rev-vdW-DF2 gives the elementary step CH₃C(C)CCH₃* + O* → CH₃C(C)CCH₂* + OH* on Ru(0001) a C-H distance in the transition state (breaking bond) of 1.45 Å, a H-O distance in the transition state (forming bond) of 1.24 Å, a magnitude of the transition state's imaginary frequency (rigid slab) of 1412 cm-1, a net Bader charge on the adsorbate in the transition state of -1.47 e and a zero-point correction to the forward barrier of -0.14 eV.